Calculated properties

Q: What does r2SCAN give for the (101) surface of CoNiB (P4/mbm)?
A: The WF is 4.7 eV.

Task: estimate the r2SCAN+rVV10 result for tetragonal Cl1 Cu1 Hg1 P1 (I4<sub>1</sub>/amd).
Answer: average volume per atom 27 Å³ per atom

Task: estimate the r2SCAN+rVV10 result for orthorhombic La2 Ni1 S6 Zn1 (P2<sub>1</sub>2<sub>1</sub>2<sub>1</sub>).
Answer: ΔE<sub>f</sub> -1.5 eV atom⁻¹

Task: estimate the r2SCAN result for orthorhombic Mg2 N4 Si1 Zn2 (Pbca) (non-spin-polarized).
Answer: average volume per atom 11 Å³ per atom

Task: estimate the r2SCAN+rVV10 result for CuIn2GeO6 (P21/c).
Answer: ΔE<sub>f</sub> -1.6 eV atom⁻¹

Q: What does r2SCAN give for Sc21Ge13Si (Cmme) (no spin)?
A: The theoretical density is 4.55 g cm⁻³, the atomization energy per atom is 4.89 eV atom⁻¹ and the total DOS at the Fermi energy is 0.498 per eV per atom.

Q: What does r2SCAN+rVV10 give for monoclinic I2 O6 Se1 (C2/c)?
A: The compression modulus is 35 GPa.

Task: estimate the r2SCAN+U result for tetragonal Cu2 Mn1 O4 Si1 (I-42m) (remark: the magnetic order is undecided).
Answer: magnetic moment per atom 0.6 μB/atom